Simulation summary

crystal, space group, method, bandwidth of hyperbolic dispersion [eV], mean imaginary dielectric constant ε₂ due to interband transitions at wavelengths of 800 to 2500 nm
Sc4SiC2Sb, No. 187, DFT-r2SCAN, 0.42, 14
Ni5AuAl4, P4/mmm, DFT-r2SCAN, 0.00, 22
Mg2Pd4Pt2P, No. 139, DFT-r2SCAN, 0.00, 41
Y8GeSe3S3, R-3m, DFT-r2SCAN, 0.00, 23
CaAlSi2, No. 164, DFT-r2SCAN, 0.21, 6.3
Ba3Mg2Ag4Zn2, No. 164, DFT-r2SCAN, 0.00, 34
Sr2Cu3Ga2, C2/m, DFT-r2SCAN, 0.00, 36
La2AgZn3In4, P-4m2, DFT-r2SCAN, 0.00, 31
Ni3InGe2, P6/mmm, DFT-r2SCAN, 0.00, 35
CaZn3Ga2, Immm, DFT-r2SCAN, 0.00, 41
Hf6NiRh5, No. 71, DFT-r2SCAN, 0.00, 42
Sc3Cu4Ga4, No. 71, DFT-r2SCAN, 0.00, 34
Y3AgAu2, P4/mmm, DFT-r2SCAN, 0.00, 28
Mg4ZnIn5, No. 2, DFT-r2SCAN, 0.00, 66
Cu3Al, No. 139, DFT-r2SCAN, 0.00, 13
Cu4Zn2Ga3, C2/m, DFT-r2SCAN, 0.00, 40
Ba3Nb2O5S2, No. 139, DFT-r2SCAN, 0.61, 6.5
Ca2PdAuAl4, No. 38, DFT-r2SCAN, 0.00, 27
YMgZr, No. 59, DFT-r2SCAN, 0.00, 48
Mg5Ag4In, P4/mmm, DFT-r2SCAN, 0.00, 37
La4GeSbTe2, P2/m, r2SCAN+rVV10, 0.00, 3.3
Ca4PtZn, C2/c, DFT-r2SCAN, 0.00, 38
Ca4PdIn, No. 15, DFT-r2SCAN, 0.00, 37
Zr5Nb, No. 189, DFT-r2SCAN, 0.00, 49
Pd2Pt3Zn2, No. 12, DFT-r2SCAN, 0.00, 59
Sc11Ir4Al9, Cmmm, DFT-r2SCAN, 0.00, 42
LaMgPd2, No. 59, DFT-r2SCAN, 0.22, 34
Sc2ZrAl5, No. 139, DFT-r2SCAN, 0.00, 25
TiV5Pd2, No. 115, DFT-r2SCAN, 0.00, 65
Zr2TaCu6, No. 191, DFT-r2SCAN, 0.00, 31
PtAuInTe3, Cmcm, r2SCAN+rVV10, 0.00, 46
FePd3, No. 166, DFT-r2SCAN, 0.00, 39